DFT results

* rocksalt neodymium antimonide: r2SCAN+rVV10 Fermi-level density of states 0.11 per eV per atom
* La2Pt3Zn (Fmmm): r2SCAN Fermi-level density of states 0.58 per eV per atom
* V5W4Zn (P4/mmm): r2SCAN Fermi-level density of states 0.72 per eV per atom
* FeMo4Ta5 (P4/mmm): r2SCAN Fermi-level density of states 0.54 per eV per atom
* Ir3Si2Zr (C2/m): r2SCAN Fermi-level density of states 0.45 per eV per atom
* BaIn4Pd2Pt (R-3m): r2SCAN Fermi-level density of states 0.35 per eV per atom
* ordered YAs0.5P0.5 (P4/mmm): r2SCAN Fermi-level density of states 0.072 per eV per atom
* Ag2Au9Ca3 (Immm): r2SCAN Fermi-level density of states 0.25 per eV per atom
* CaIn5Ru (P4/mmm): r2SCAN Fermi-level density of states 0.46 per eV per atom
* Ba2GaGeTe5 (Cmc21): r2SCAN+rVV10 Fermi-level density of states 0.36 per eV per atom
* Au6Cu5V (Immm): r2SCAN Fermi-level density of states 0.34 per eV per atom
* In3Sn2 (Immm): r2SCAN Fermi-level density of states 0.47 per eV per atom
* NiRhZn4 (C2/m): r2SCAN Fermi-level density of states 0.32 per eV per atom
* Co3Sc2V (P63/mmc): r2SCAN Fermi-level density of states 0.80 per eV per atom
* Ba4Zn3Bi8 (P-4m2): r2SCAN+rVV10 Fermi-level density of states 0.45 per eV per atom
* Bi2Sb2Te3 (R-3m): r2SCAN+rVV10 Fermi-level density of states 0.035 per eV per atom